Simulation summary

[r2SCAN meta-GGA] TlCuPuS3 (space group Cmcm): formation energy from the elements = -1.20 eV/atom
[r2SCAN meta-GGA] Bi₆Zn₂Ru₈O₂₇ (space group C2): spin contribution to the total magnetic moment with SOC = 0.16 μB per formula unit
[r2SCAN meta-GGA] La₂RhAu₃Al₄ (space group P-4m2): width of the hyperbolic region = 0.00 eV, mean ε2 over 800–2500 nm (interband only, no Drude term) = 36
[r2SCAN meta-GGA] Y3AgSn3 (space group C2/m): yttrium 4d density of states at the Fermi energy per eV per yttrium atom = 0.81, silver 4d density of states at the Fermi energy per eV per silver atom = 0.060, tin 5s density of states at the Fermi energy per eV per tin atom = 0.014, tin 5p density of states at the Fermi energy per eV per tin atom = 0.21